{"compound": "K2Ag2SeTe", "space_group": "P-6m2", "method": "GGA-PBEsol", "bulk modulus K [GPa]": 29}